molybdenum atom replacing selenium in a free-standing 2H-MoSe2 monolayer by r²SCAN+rVV10 (remark: not checked against measurements) -> formation energy when neutral (from bcc Mo and solid Se) 5.10 eV, formation energy of the neutral defect under Mo-rich conditions 4.08 eV, formation energy of the neutral defect under Se-rich conditions 7.14 eV
Pt on Mo's site beside an adatom of H in free-standing monolayer 2H-MoS2 by hybrid DFT (HSE06) (remark: a hybrid suits the metal reservoir poorly; not checked against measurements) -> formation energy when neutral (from fcc Pt, H2 gas and bcc Mo) 4.44 eV
intralayer Se_i in freestanding 1L-WSe2 (2H, biaxial strain ε = +2%) by hybrid DFT (HSE06) (remark: the same atoms are lower as another defect; not checked against measurements) -> E_form of the neutral state, Se-rich limit (μ_Se = bulk Se) 5.04 eV, formation energy of the neutral defect under W-rich conditions 5.99 eV, formation energy of the neutral defect under Se-rich conditions 5.04 eV
fluorine atom replacing tellurium in a free-standing 2H-MoTe2 monolayer by rev-vdW-DF2 (remark: not checked against measurements) -> E_f(q = 0), F2 gas and solid Te references -1.07 eV
intralayer S_i in freestanding 1L-WS2 (2H, biaxial strain ε = −2%) by rev-vdW-DF2 (remark: the same atoms are lower as another defect; not checked against measurements) -> E_f^0 referenced to α-sulfur 7.61 eV, formation energy of the neutral defect under W-rich conditions 8.84 eV, formation energy of the neutral defect under S-rich conditions 7.61 eV
substitutional Mo on the Pt site in freestanding 1T-PtSe2 monolayer by r²SCAN+rVV10 (remark: a lower bound, as the guest's own compounds aren't counted; not checked against measurements) -> ΔEf, neutral charge state, Pt-rich, Mo supplied by bcc Mo 0.62 eV, ΔEf, neutral charge state, Se-rich, Mo supplied by bcc Mo -0.44 eV
O_B–V_N complex in free-standing monolayer h-BN by r²SCAN+rVV10 (remark: the same atoms are lower as another defect; not checked against measurements) -> formation energy when neutral (from O2 gas, α-B and N2 gas) 9.53 eV